Computed values

Crystal; Symmetry; System; Theory; Remark; Electron-wind parameter K = ρZ_wind for I ∥ jump vector, counted negative when the wind drives the atom along the electron flow [micro-ohm cm]
Pd2Si; P-62m; vacancy-mediated Si self-diffusion jump, 3.5 Å jump with fractional vector 0, 0, 1, from the 1b Si site to an equivalent one; RPBE + a wind-force scattering model; "the same calculation in r2SCAN missed its lab check; the crystal distorts easily, so it may depend on the cell; may depend on the cell's size; another atom leaves its site on the way; its sign is often wrong in transition metals"; 68